Calculated properties

CCN_ads on ruthenium (10-15) / rev-vdW-DF2 / shortest C-Ru distance (adsorbate C, surface Ru): 1.96 Å / shortest N-Ru distance (adsorbate N, surface Ru): 2.16 Å / C–C bond length in the adsorbate: 1.34 Å / intra-adsorbate C–N bond length: 1.25 Å